{"compound": "LiLa2TaS4O2", "space_group": "P1", "method": "DFT (r2SCAN)", "electron effective mass [m₀]": 0.95}